As1 Rh1 Zr1 (space group #216); r2SCAN; magnetic moment per atom 0.00 μB/atom
Bi1 Br1 Te1 (space group #156); vdW-DF-cx; magnetic moment per atom 0.00 μB/atom
Rh3 Si1 Tb2 (space group #166); r2SCAN (remark: 4f moments left out); magnetic moment per atom 0.00 μB/atom
Cl1 Nb1 (space group #176); r2SCAN+rVV10; magnetic moment per atom 0.00 μB/atom
Ce1 Tl1 (space group #123); r2SCAN; magnetic moment per atom 0.00 μB/atom
Bi3 Ir1 Rh2 Zr3 (space group #44); r2SCAN+rVV10; magnetic moment per atom 0.00 μB/atom
Co1 F4 Li1 (space group #30); r2SCAN+U; magnetic moment per atom 0.00 μB/atom
O2 Pr2 Se1 (space group #38); PBE (remark: 4f moments left out); magnetic moment per atom 0.00 μB/atom
Li4AlSbO6 (space group C2); r2SCAN; magnetic moment per atom 0.00 μB/atom
Li2Ba2BeAs4 (space group Ibam); r2SCAN+rVV10; magnetic moment per atom 0.00 μB/atom
Al1 Au1 La1 (space group #62); PBEsol; magnetic moment per atom 0.00 μB/atom
F6 Tl2 W1 (space group #139); r2SCAN+rVV10 (remark: the magnetic order is undecided); magnetic moment per atom 0.22 μB/atom
ordered RaI0.5Br1.5 (space group #31); r2SCAN+rVV10; magnetic moment per atom 0.00 μB/atom
MgHfO3 (space group R-3); r2SCAN0; magnetic moment per atom 0.00 μB/atom
F6 Mg1 Nb1 (space group #2); r2SCAN; magnetic moment per atom 0.12 μB/atom
haydeeite (Cu3Mg(OH)6Cl2); r2SCAN+rVV10 (remark: the magnetic order is undecided); magnetic moment per atom 0.17 μB/atom
Al2 Cu1 Hf5 (space group #140); r2SCAN; magnetic moment per atom 0.33 μB/atom
CsVTcO5 (space group P21/m); r2SCAN+U; magnetic moment per atom 0.00 μB/atom
O2 V1 (space group #29); PBE; magnetic moment per atom 0.33 μB/atom
Al1 Ca2 O5 Sc1 (space group #46); PBE; magnetic moment per atom 0.00 μB/atom
Cs3TlF6 (space group R-3c); PBEsol; magnetic moment per atom 0.00 μB/atom
Cu1 Rb1 Se1 (space group #194); optB86b-vdW; magnetic moment per atom 0.00 μB/atom
K1 Ni2 P2 (space group #12); r2SCAN; magnetic moment per atom 0.00 μB/atom
Ag2SnTe2 (space group P-3m1); r2SCAN+rVV10; magnetic moment per atom 0.00 μB/atom